Simulation summary

Σ3 (111)[1-10] symmetric tilt grain boundary in rock-salt TiC
functional: DFT (r2SCAN)
largest cavity radius, center to nearest nucleus: 1.87 Å